Computed values

Task: estimate the r2SCAN result for Ti2ZrAl4O12 (space group R-3).
Answer: mh* (harmonic average over directions) 1.648 m₀ and mixing energy relative to Al4Ti3O12 and Al4Zr3O12 in the R-3 structure -30.41 meV per atom

Q: What does HSE06 give for an indium substitutional on mercury (In_Hg) (9-fold site) in Hg3Ca5 (space group Fmmm) (sublattice concentration 1/12) (remark: doubtful: it includes the strain energy of another functional's geometry)?
A: The substitutional energy is 0.30 eV.

Q: What does PBEsol give for a cobalt substitutional on nickel (Co_Ni) in Ni2Ti3Si4 (space group C2/m) (sublattice concentration 1/8)?
A: The average DOS within approximately ±0.4 eV of the Fermi level is 0.541 states/eV per atom.

Task: estimate the TM result for a neutral astatine-on-tellurium antisite (At_Te) in Rb2TeAt6 (space group I4/m) (supercell of 36 atoms).
Answer: cell spin magnetic moment 1 μ_B and largest on-site spin moment 0.259 μ_B